Computed values

| crystal | system | functional | remark | result |
|---|---|---|---|---|
| Ru(0001) on Ta3N5(011) (pseudobrookite structure) | - | r2SCAN+rVV10 with HSE06 band edges | - | n-SBH 0.38 eV |
| phosphorus replacing silicon at the interface between PdSi(001) and Si(111) | 1.3×10¹⁴ per cm² | HSE | a nearly equal site gives another shift; an idealized interface; the same calculation in r2SCAN failed its lab check | electron Schottky barrier height 0.76 eV; barrier height for hole injection from the contact 0.39 eV |
| Zr₂Cu on top of ZnO(0001) | - | r2SCAN with HSE06 band edges | this method failed its lab check | n-SBH -0.82 eV; p-SBH 3.32 eV |
| cubic MgAu(100) contact to cubic Y₃Al₅O₁₂(100) | - | r2SCAN+rVV10 with HSE06 band edges | this method failed a lab check: a barrier's change between two metals on one substrate | n-SBH 0.98 eV; p-SBH 5.26 eV |
| hexagonal Ti₂AlN(0001) contact to orthorhombic GeSe(100) | - | r2SCAN+rVV10 with HSE06 band edges | this method failed a lab check: a barrier's change between two metals on one substrate | n-SBH 0.80 eV; p-SBH 0.53 eV |
| YAlO₃(001) (orthorhombic perovskite type) covered by Rh(111) | - | r2SCAN+rVV10 with HSE06 band edges | - | n-SBH 3.83 eV |
| TiSi₂(001) (Cmcm) contact to hexagonal SrTa₄O₁₁(112̄2) | - | r2SCAN+rVV10 with HSE06 band edges | this method failed a lab check: a barrier's change between two metals on one substrate | n-SBH 0.50 eV; p-SBH 4.41 eV |
| a-Be₀.₇Y₀.₃O₁.₁₅/GaN heterojunction | - | r2SCAN with hybrid band edges | a learned potential made the glass; this method failed a lab check: barrier for electrons | conduction band discontinuity (Be₀.₇Y₀.₃O₁.₁₅ relative to GaN) 2.228 eV |
| hexagonal Ti(101̄0) contact to rhombohedral LiTaO₃(112̄0) | - | r2SCAN+rVV10 with HSE06 band edges | this method failed a lab check: a barrier's change between two metals on one substrate | n-SBH 0.35 eV; p-SBH 4.89 eV |
| Pm-3m LaPb3(111) on P-3m1 BaMg2As2(0001) | - | r2SCAN+rVV10 with HSE06 band edges | this method failed a lab check: a barrier's change between two metals on one substrate | n-SBH 0.59 eV; p-SBH 0.98 eV |
| a-Al₂Si₂O₇/GaAs heterojunction | - | r2SCAN with hybrid band edges, after melting in r2SCAN | this method failed its lab check | conduction band discontinuity (Al₂Si₂O₇ relative to GaAs) 3.251 eV; valence band discontinuity (hole barrier) 4.072 eV |
| a-BaMgO₂/GaN heterojunction | - | r2SCAN with hybrid band edges | a learned potential made the glass; this method failed a lab check: barrier for electrons | conduction band discontinuity (BaMgO₂ relative to GaN) 1.341 eV |